Formula	Space group	Method	Spectral width of the indefinite-permittivity range [eV]	Average interband ε₂ between 800 and 2500 nm
Ga2PdMgSr	Imm2	r2SCAN	0.00	31